Calculated properties

| Formula | Space group | Method | Remark | Formation energy [eV/atom] |
|---|---|---|---|---|
| triclinic Pb2ZnMg3S4Se2 | P1 | PET-OMAD-S (machine-learned potential) | - | -0.92 |
| Ni2TlSe2 | I4/mmm | PET-OMat-S (machine-learned potential) | doubtful: it relaxed to a cell whose proportions differ from the given one's by over 8% | -0.26 |
| tetragonal Ni2PdPt2Fe5 | P4/mmm | PBEsol | - | -0.08 |
| CuNi | Pmma | LDA | doubtful: it includes the strain energy of another functional's geometry | 0.06 |
| Cd2SnSeTe2 | Immm | r2SCAN | doubtful: it includes the strain energy of another functional's geometry | -0.41 |
| orthorhombic AlZn5Sc6 | Cmmm | N12 | - | -0.34 |
| trigonal NbCrMo2N4 | P-3m1 | PBEsol | - | -0.76 |
| rhombohedral Bi2ZnK2Rb2 | R-3m | PET-OMat-S (machine-learned potential) | - | -0.35 |